MoReNi$_{4}$ intermetallic (C2/m, no. 12), (100) facet, 15.3 Å slab by DFT-PBEsol -> density of states within about 0.2 eV of the Fermi level 0.911 states/eV per atom
theta-CuGa$_{2}$ (001) (P4/mmm, no. 123), 17.3 Å slab by PW91 -> density of states within about 0.2 eV of the Fermi level 0.375 states/eV per atom
aluminum boride AlB$_{2}$ (P6/mmm, no. 191) by DFT (LDA) -> density of states within about 0.2 eV of the Fermi level 0.125 states/eV per atom
WMo$_{2}$ intermetallic (Cmmm, no. 65), (010) facet, 13.2 Å slab by DFT (LDA) -> density of states within about 0.2 eV of the Fermi level 0.695 states/eV per atom
rock salt YBi (110) (Fm$\bar{3}$m, no. 225), 13.2 Å slab by DFT-PBEsol -> density of states within about 0.2 eV of the Fermi level 0.271 states/eV per atom
Fe$_{2}$SSe (P4mm, no. 99), 2D form, 4-layer stack by rSCAN (remark: doubtful) -> density of states within about 0.2 eV of the Fermi level 0.570 states/eV per atom
HfCd intermetallic, (110) slab, parent-cubic {100} orientation, with a thickness of about 9 Å by DFT-PBE -> density of states within about 0.2 eV of the Fermi level 0.793 states/eV per atom
cobalt platinum silicide CoPtSi$_{2}$ (Pmc2$_{1}$, no. 26), (010) facet, 11.8 Å slab by DFT-r2SCAN -> density of states within about 0.2 eV of the Fermi level 0.283 states/eV per atom
iron nickel boride FeNiB$_{2}$, (010) slab, around 9 Å in thickness, indices relative to the ordered structure's axes, outermost Fe exchanged for Co by DFT-PBEsol -> density of states within about 0.2 eV of the Fermi level 0.491 states/eV per atom
NiCu$_{5}$ intermetallic, (010) slab, approximately 11 Å thick, with Fe on the outermost Cu sites by optB88-vdW -> density of states within about 0.2 eV of the Fermi level 0.817 states/eV per atom, spin polarisation near the Fermi level -58.78 %, largest spin moment on one atom 2.856 μB
Ni$_{2}$Al$_{5}$ intermetallic (C2/m, no. 12), (100) facet, 13.3 Å slab by DFT-PBEsol -> density of states within about 0.2 eV of the Fermi level 0.394 states/eV per atom
manganese iron gallium arsenide MnFeGaAs (P2$_{1}$, no. 4), (001) facet, 4.7 Å slab by DFT-PBEsol -> density of states within about 0.2 eV of the Fermi level 0.567 states/eV per atom, spin polarisation near the Fermi level -33.09 %, largest spin moment on one atom 2.810 μB
Ni2Si (Fm-3m), (110) surface, 5.6 Å film by DFT-PBE -> density of states within about 0.2 eV of the Fermi level 0.382 states/eV per atom
fcc Ni (001), 6.9 Å slab by PW91 -> density of states within about 0.2 eV of the Fermi level 1.757 states/eV per atom, spin polarisation near the Fermi level -81.25 %, largest spin moment on one atom 0.732 μB
4H-Ag (10$\bar{1}$0), 5.1 Å slab by DFT-PBEsol (remark: doubtful) -> density of states within about 0.2 eV of the Fermi level 0.315 states/eV per atom
Pt3Pd2 (C2/m), (100) surface, 4.0 Å film by DFT-PBEsol -> density of states within about 0.2 eV of the Fermi level 1.528 states/eV per atom
Ni$_{2}$GeSi (Pmc2$_{1}$, no. 26) by DFT-PBEsol -> density of states within about 0.2 eV of the Fermi level 0.271 states/eV per atom
ZrCuSiP (P4/nmm) by DFT (LDA) -> density of states within about 0.2 eV of the Fermi level 0.166 states/eV per atom
Ag3In, (111) film, about 10 Å thick, with Cd for the outermost Ag by DFT-PBE -> density of states within about 0.2 eV of the Fermi level 0.266 states/eV per atom
MoP (P-6m2), (11-20) surface, 8.0 Å film by r2SCAN+rVV10 -> density of states within about 0.2 eV of the Fermi level 0.887 states/eV per atom
PbSnBi$_{2}$ intermetallic (P3m1, no. 156), (11$\bar{2}$0) facet, 10.1 Å slab by DFT-PBE (remark: doubtful) -> density of states within about 0.2 eV of the Fermi level 0.460 states/eV per atom
body-centered cubic W (111), 14.6 Å slab by DFT-PBE -> density of states within about 0.2 eV of the Fermi level 0.426 states/eV per atom
hafnium germanide Hf$_{3}$Ge$_{2}$ (P4/mbm, no. 127) by DFT (LDA) -> density of states within about 0.2 eV of the Fermi level 0.704 states/eV per atom
niobium tungsten sulfide NbWS$_{4}$ (Cm, no. 8), 2D form, layer number N = 1 by DFT (LDA) -> density of states within about 0.2 eV of the Fermi level 0.446 states/eV per atom